InGa5N6 (100) (space group C2, #5), film thickness 14.6 Å / PET-OMat-S+D3(BJ) (machine-learned potential) / surface formation energy 2.0 J m-2
ordered In0.5Ga0.5As (100) (space group P-4m2, #115), film thickness 18.7 Å / GGA-PBEsol / surface formation energy 0.6 J m-2
PtPd3Bi8 (0001) (space group R-3, #148), film thickness 7.8 Å / GGA-PBEsol / surface formation energy 0.8 J m-2
Sr2TcO4 (001) (space group I4/mmm, #139), film thickness 6.4 Å / DFT-LDA (remark: doubtful: it includes the strain energy of another functional's geometry) / surface formation energy 0.9 J m-2
ferrous pyrophosphate (010) (space group C2/m, #12), film thickness 8.0 Å / optB88-vdW (remark: doubtful: it includes the strain energy of another functional's geometry) / surface formation energy 0.7 J m-2
BaSr2Fe2O6 (101) (space group I4/mmm, #139), film thickness 11.3 Å / DFT-LDA (remark: not the ground state; doubtful: it includes the strain energy of another functional's geometry) / surface formation energy 1.1 J m-2
Sc2RhPd (space group P4/mmm), (110) surface, 4.5 Å film / vdW-DF-cx (remark: doubtful: it includes the strain energy of another functional's geometry) / surface formation energy 1.7 J m-2
TiIrAl2 (100) (space group I-4m2, #119), film thickness 7.8 Å / PET-OMAD-S (machine-learned potential) / surface formation energy 1.8 J m-2
cubic calcium fluoride (311), film thickness 16.3 Å / GGA-PBEsol / surface formation energy 1.0 J m-2; vs experiment: CaF2 (fluorite, Fm-3m): surface energy = 0.45 J/m² (controlled cleavage)
ScNi5Al4 (110) (space group P4/mmm, #123), film thickness 8.2 Å / HSE (remark: doubtful: it includes the strain energy of another functional's geometry) / surface formation energy 1.6 J m-2
AgZnGa (11-20) (space group P3m1, #156), film thickness 8.8 Å / r²SCAN / surface formation energy 0.7 J m-2
RaAgSF (space group P4/nmm), (100) surface, 6.4 Å film / HSE / surface formation energy 0.6 J m-2
Au2Ag (001) (space group I4/mmm, #139), film thickness 6.1 Å / BEEF-vdW / surface formation energy 0.8 J m-2
YSc2N3 (100) (space group P4/nmm, #129), film thickness 9.8 Å / HSE / surface formation energy 2.4 J m-2
copper molybdate-III (001), film thickness 11.6 Å / GGA-PBEsol (remark: not the ground state) / surface formation energy 0.3 J m-2
Co2Pd3Ni4 (001) (space group C2/m, #12), film thickness 5.5 Å / EAM (force field) / surface formation energy 1.7 J m-2
ZrPdSn (11-20) (space group P6_3/mmc, #194), film thickness 9.3 Å / HSE (remark: doubtful: it includes the strain energy of another functional's geometry) / surface formation energy 1.5 J m-2
ScTa4Fe5 (space group P4/mmm), (101) surface, 8.9 Å film / rev-vdW-DF2 (remark: doubtful: it includes the strain energy of another functional's geometry) / surface formation energy 3.1 J m-2
Sc3Ru2Ni (110) (space group P4/mmm, #123), film thickness 6.7 Å / HSE (remark: doubtful: it includes the strain energy of another functional's geometry) / surface formation energy 2.1 J m-2
Ag2Sn (100) (space group I4/mmm, #139), film thickness 5.5 Å / GGA-PBEsol / surface formation energy 0.8 J m-2
LaRhPdSi2 (100) (space group I-4m2, #119), film thickness 6.2 Å / SevenNet-l3i5 (machine-learned potential) / surface formation energy 1.1 J m-2
PdNi2B (001) (space group Cmcm, #63), film thickness 13.3 Å / optB88-vdW (remark: doubtful: it includes the strain energy of another functional's geometry) / surface formation energy 2.4 J m-2
La2CoAlO6 (11-20) (space group R-3, #148), film thickness 8.0 Å / HSE / surface formation energy 1.4 J m-2
cadmium sulphide (010) (space group Pmmn, #59), film thickness 19.1 Å / SCAN (remark: doubtful: it includes the strain energy of another functional's geometry) / surface formation energy 0.3 J m-2
Nb2Ru (11-20) (space group P-3m1, #164), film thickness 9.0 Å / MS-PBEl (remark: doubtful: it includes the strain energy of another functional's geometry) / surface formation energy 2.5 J m-2
MnCoNi2 (100) (space group I4/mmm, #139), film thickness 5.2 Å / r²SCAN (remark: doubtful: it includes the strain energy of another functional's geometry) / surface formation energy 2.1 J m-2
Mn2Hg5 (100) (space group P4/mbm, #127), film thickness 4.9 Å / GGA-PBEsol / surface formation energy 0.7 J m-2
W5Ir4Ni (110) (space group P4/mmm, #123), film thickness 7.7 Å / GGA-PBEsol / surface formation energy 3.7 J m-2
Pt5Au (110) (space group P4/mmm, #123), film thickness 3.9 Å / r²SCAN / surface formation energy 1.9 J m-2
chromium gallium carbide (11-20) (space group R-3m, #166), film thickness 8.5 Å / HSE12 (remark: doubtful: it includes the strain energy of another functional's geometry) / surface formation energy 1.6 J m-2
BaB6 (space group Pm-3m), (311) surface, 6.4 Å film / r2SCAN+rVV10+SOC (remark: doubtful: it includes the strain energy of another functional's geometry) / surface formation energy 2.5 J m-2
BaPd2Ga (space group Pmmn), (010) surface, 13.9 Å film / optPBE-vdW (remark: doubtful: it includes the strain energy of another functional's geometry) / surface formation energy 1.0 J m-2